Simulation summary

U₄Os₇Ge₆ (space group Im3̄m, cubic)
functional: DFT (r2SCAN)
U 6d orbital occupancy per atom: 2.9
E_F-referenced center of mass of the occupied U 6d partial DOS: -3.93 eV
U 5f orbital occupancy per atom: 3.0
E_F-referenced center of mass of the occupied U 5f partial DOS: -1.02 eV
Os 5d orbital occupancy per atom: 6.9
E_F-referenced center of mass of the occupied Os 5d partial DOS: -2.98 eV

La₂MgIn (space group Pmmm, orthorhombic)
functional: DFT (r2SCAN)
La 5d orbital occupancy per atom: 2.4
E_F-referenced center of mass of the occupied La 5d partial DOS: -1.27 eV
La 4f orbital occupancy per atom: 0.1
E_F-referenced center of mass of the occupied La 4f partial DOS: -0.75 eV
In 5s orbital occupancy per atom: 1.2
E_F-referenced center of mass of the occupied In 5s partial DOS: -5.30 eV

LaCoF7 (space group P21/c)
functional: r2SCAN+U
La 5d orbital occupancy per atom: 0.8
barycentre of the filled part of the La 5d band referenced to the valence band edge E_v: -2.40 eV
La 4f orbital occupancy per atom: 0.2
barycentre of the filled part of the La 4f band referenced to the valence band edge E_v: -1.57 eV
Co 3d orbital occupancy per atom: 6.6
barycentre of the filled part of the Co 3d band referenced to the valence band edge E_v: -3.49 eV

C₈H₁₅N₃O₂S (space group P1̄, triclinic)
functional: r2SCAN+rVV10
N 2p orbital occupancy per atom: 3.7
barycentre of the filled part of the N 2p band referenced to the valence band edge E_v: -7.02 eV
S 3p orbital occupancy per atom: 4.4
barycentre of the filled part of the S 3p band referenced to the valence band edge E_v: -1.36 eV

BaMg₂Ga₂ (space group I4/mmm, tetragonal)
functional: DFT (r2SCAN)
Ba 5p orbital occupancy per atom: 6.0
E_F-referenced center of mass of the occupied Ba 5p partial DOS: -13.48 eV
Ga 4s orbital occupancy per atom: 1.5
E_F-referenced center of mass of the occupied Ga 4s partial DOS: -6.02 eV
Ga 4p orbital occupancy per atom: 3.2
E_F-referenced center of mass of the occupied Ga 4p partial DOS: -1.58 eV

Ba₃Sr₂Al₅Sn (space group P6̄m2, hexagonal)
functional: DFT (r2SCAN)
Ba 5p orbital occupancy per atom: 6.0
E_F-referenced center of mass of the occupied Ba 5p partial DOS: -14.18 eV
Al 3p orbital occupancy per atom: 2.6
E_F-referenced center of mass of the occupied Al 3p partial DOS: -2.27 eV
Sn 5s orbital occupancy per atom: 1.7
E_F-referenced center of mass of the occupied Sn 5s partial DOS: -6.38 eV

Hf3MoFe8 (space group R3m)
functional: DFT (r2SCAN)
Hf 5d orbital occupancy per atom: 3.2
E_F-referenced center of mass of the occupied Hf 5d partial DOS: -2.41 eV
Mo 4d orbital occupancy per atom: 5.4
E_F-referenced center of mass of the occupied Mo 4d partial DOS: -1.88 eV
Fe 3d orbital occupancy per atom: 6.7
E_F-referenced center of mass of the occupied Fe 3d partial DOS: -2.53 eV

Lu₃Ir₂Ge₃ (space group Cmcm, orthorhombic)
functional: DFT (r2SCAN)
Lu 5d orbital occupancy per atom: 2.1
E_F-referenced center of mass of the occupied Lu 5d partial DOS: -3.00 eV
Lu 4f orbital occupancy per atom: 14
E_F-referenced center of mass of the occupied Lu 4f partial DOS: -4.91 eV
Ir 5d orbital occupancy per atom: 8.1
E_F-referenced center of mass of the occupied Ir 5d partial DOS: -2.95 eV

Pd₆InO₈ (space group Fm3̄m, cubic)
functional: DFT (r2SCAN)
Pd 4d orbital occupancy per atom: 8.5
E_F-referenced center of mass of the occupied Pd 4d partial DOS: -2.09 eV
In 5s orbital occupancy per atom: 0.6
E_F-referenced center of mass of the occupied In 5s partial DOS: -4.60 eV
In 5p orbital occupancy per atom: 0.7
E_F-referenced center of mass of the occupied In 5p partial DOS: -4.31 eV

BaNb2O6 (space group C2221)
functional: DFT (r2SCAN)
Ba 5p orbital occupancy per atom: 5.9
barycentre of the filled part of the Ba 5p band referenced to the valence band edge E_v: -10.30 eV
Nb 4d orbital occupancy per atom: 2.5
barycentre of the filled part of the Nb 4d band referenced to the valence band edge E_v: -3.39 eV
O 2p orbital occupancy per atom: 4.9
barycentre of the filled part of the O 2p band referenced to the valence band edge E_v: -1.97 eV

YCo₂Al₃ (space group Cmcm, orthorhombic)
functional: DFT (r2SCAN)
Y 4d orbital occupancy per atom: 2.1
E_F-referenced center of mass of the occupied Y 4d partial DOS: -2.19 eV
Co 3d orbital occupancy per atom: 8.0
E_F-referenced center of mass of the occupied Co 3d partial DOS: -1.65 eV
Al 3p orbital occupancy per atom: 2.3
E_F-referenced center of mass of the occupied Al 3p partial DOS: -3.24 eV

Ti₅Nb₂Mo₅ (space group C2/m, monoclinic)
functional: DFT (r2SCAN)
Ti 3d orbital occupancy per atom: 2.8
E_F-referenced center of mass of the occupied Ti 3d partial DOS: -1.45 eV
Nb 4d orbital occupancy per atom: 4.3
E_F-referenced center of mass of the occupied Nb 4d partial DOS: -1.92 eV
Mo 4d orbital occupancy per atom: 5.4
E_F-referenced center of mass of the occupied Mo 4d partial DOS: -1.87 eV

MgRu₂Al₂ (space group P4/mbm, tetragonal)
functional: DFT (r2SCAN)
Ru 4d orbital occupancy per atom: 7.8
E_F-referenced center of mass of the occupied Ru 4d partial DOS: -2.27 eV
Al 3p orbital occupancy per atom: 2.2
E_F-referenced center of mass of the occupied Al 3p partial DOS: -3.66 eV

Y₂Hf₂Sn₂N (space group I4/mmm, tetragonal)
functional: DFT (r2SCAN)
Sn 5p orbital occupancy per atom: 3.1
E_F-referenced center of mass of the occupied Sn 5p partial DOS: -2.62 eV
N 2p orbital occupancy per atom: 4.1
E_F-referenced center of mass of the occupied N 2p partial DOS: -5.06 eV

SrIn₂Te₂Se₂ (space group Cccm, orthorhombic)
functional: r2SCAN+rVV10
In 5s orbital occupancy per atom: 1.1
barycentre of the filled part of the In 5s band referenced to the valence band edge E_v: -5.55 eV
In 5p orbital occupancy per atom: 1.7
Te 5s orbital occupancy per atom: 1.7
barycentre of the filled part of the Te 5s band referenced to the valence band edge E_v: -10.34 eV
Te 5p orbital occupancy per atom: 4.6

SrCr2B6 (space group Immm)
functional: DFT (r2SCAN)
Cr 3d orbital occupancy per atom: 5.0
E_F-referenced center of mass of the occupied Cr 3d partial DOS: -2.73 eV
B 2p orbital occupancy per atom: 2.6
E_F-referenced center of mass of the occupied B 2p partial DOS: -4.55 eV

Hf₄CoP (space group P4/mcc, tetragonal)
functional: DFT (r2SCAN)
Hf 5d orbital occupancy per atom: 3.1
E_F-referenced center of mass of the occupied Hf 5d partial DOS: -1.91 eV
Co 3d orbital occupancy per atom: 7.9
E_F-referenced center of mass of the occupied Co 3d partial DOS: -1.92 eV
P 3p orbital occupancy per atom: 3.6
E_F-referenced center of mass of the occupied P 3p partial DOS: -4.44 eV

Sc₂TiNi₄Ge₄ (space group Immm, orthorhombic)
functional: DFT (r2SCAN)
Sc 3d orbital occupancy per atom: 1.9
E_F-referenced center of mass of the occupied Sc 3d partial DOS: -2.27 eV
Ti 3d orbital occupancy per atom: 2.9
E_F-referenced center of mass of the occupied Ti 3d partial DOS: -1.72 eV
Ni 3d orbital occupancy per atom: 8.9
E_F-referenced center of mass of the occupied Ni 3d partial DOS: -2.12 eV

Cs₂Pa₃ReO₁₂ (space group R3̄m, rhombohedral)
functional: DFT (r2SCAN)
Re 5d orbital occupancy per atom: 3.7
barycentre of the filled part of the Re 5d band referenced to the valence band edge E_v: -5.02 eV
O 2p orbital occupancy per atom: 4.7
barycentre of the filled part of the O 2p band referenced to the valence band edge E_v: -2.02 eV

La₃Cu₃Sb₄ (space group I4̄3d, cubic)
functional: DFT (r2SCAN)
La 5d orbital occupancy per atom: 2.2
barycentre of the filled part of the La 5d band referenced to the valence band edge E_v: -2.59 eV
La 4f orbital occupancy per atom: 0.2
barycentre of the filled part of the La 4f band referenced to the valence band edge E_v: -1.60 eV
Cu 3d orbital occupancy per atom: 9.7
barycentre of the filled part of the Cu 3d band referenced to the valence band edge E_v: -3.20 eV

Mg₂Rh₂AgZn₅ (space group P4/mbm, tetragonal)
functional: DFT (r2SCAN)
Rh 4d orbital occupancy per atom: 9.0
E_F-referenced center of mass of the occupied Rh 4d partial DOS: -2.43 eV
Ag 4d orbital occupancy per atom: 9.9
E_F-referenced center of mass of the occupied Ag 4d partial DOS: -5.25 eV
Zn 3d orbital occupancy per atom: 10
E_F-referenced center of mass of the occupied Zn 3d partial DOS: -7.57 eV

(C₄H₈O₂S₂)(C₄H₆O₄) (space group P1̄, triclinic)
functional: r2SCAN+rVV10
C 2p orbital occupancy per atom: 2.8
barycentre of the filled part of the C 2p band referenced to the valence band edge E_v: -4.98 eV
H 1s orbital occupancy per atom: 0.6
barycentre of the filled part of the H 1s band referenced to the valence band edge E_v: -5.33 eV
O 2p orbital occupancy per atom: 4.7
barycentre of the filled part of the O 2p band referenced to the valence band edge E_v: -3.27 eV

Y₃AsTe₂ (space group Immm, orthorhombic)
functional: r2SCAN+rVV10
Y 4d orbital occupancy per atom: 2.1
As 4s orbital occupancy per atom: 1.5
E_F-referenced center of mass of the occupied As 4s partial DOS: -11.52 eV
As 4p orbital occupancy per atom: 3.9
E_F-referenced center of mass of the occupied As 4p partial DOS: -3.43 eV
Te 5s orbital occupancy per atom: 1.6

MnZr₆Cl₁₅ (space group Im3̄m, cubic)
functional: r2SCAN+rVV10
Mn 3d orbital occupancy per atom: 6.1
E_F-referenced center of mass of the occupied Mn 3d partial DOS: -1.27 eV
Zr 4d orbital occupancy per atom: 2.7
Cl 3p orbital occupancy per atom: 5.4
E_F-referenced center of mass of the occupied Cl 3p partial DOS: -4.14 eV